Calculated properties

ThReSi3 [I4mm]
functional: r2SCAN+rVV10
formation energy from the elements: -0.51 eV/atom

NaSnP [P63mc]
functional: rev-vdW-DF2
formation energy from the elements: -0.34 eV/atom

Na2 O7 Si3 [Cmc21, no. 36]
functional: r2SCAN+rVV10
formation energy from the elements: -2.82 eV/atom

CdThN2 [R-3m]
functional: r2SCAN meta-GGA
formation energy from the elements: -0.93 eV/atom